Calculated properties

- WReO6 [P4/mmm, no. 123]: LDA (remark: doubtful) volume 13.4 Å³ per atom
- LuTaPtZn [P4mm, no. 99]: GGA-PBEsol volume 17.8 Å³ per atom
- Sr2ZrTiO6 [Amm2, no. 38]: MACE-MPA-0 (machine-learned potential) lowest optical phonon at the zone centre (negative if imaginary) -234.6 cm⁻¹
- Ge2BiSb3Te8 [Pm, no. 6]: r²SCAN volume 31.7 Å³ per atom
- 1T-stannic sulfide: LDA lowest optical phonon at the zone centre (negative if imaginary) 204.6 cm⁻¹
- hexagonal close-packed titanium: GGA-PBEsol density of states within about 0.2 eV of the Fermi level 1.135 states/eV per atom, mean Fermi velocity 2.682 10⁵ m/s
- Sr2CaMoO6 [Fm-3m, no. 225]: GGA-PBEsol lowest optical phonon at the zone centre (negative if imaginary) -187.9 cm⁻¹, mean electronic relative permittivity 4.785, long-wavelength refractive index (mean over directions) 2.188, birefringence (extraordinary less ordinary index) 0.000
- Ru2N [P4_2/mnm, no. 136]: r²SCAN density of states within about 0.2 eV of the Fermi level 0.847 states/eV per atom
- trizirconium tetranitride (Zr3N4) [I-43d, no. 220]: GGA-PBE computed smallest direct gap 1.658 eV [expt.: Zr3N4 (cubic (c-Zr3N4), I-43d): band gap = 1.6 eV]
- AgHgSbS3 [Cc, no. 9]: GGA-PBEsol mean electron effective mass 0.58 electron masses
- Sc4YN5 [R-3m]: SevenNet-l3i5+D3(BJ) (machine-learned potential) formation energy -2.04 eV per atom
- ScGaAl2O6 [R3, no. 146], +1% uniaxial strain along [0001]: MACE-MPA-0 (machine-learned potential) energy relative to the unstrained cell 0.743 meV/atom, uniaxial stress, positive in tension 2.454 GPa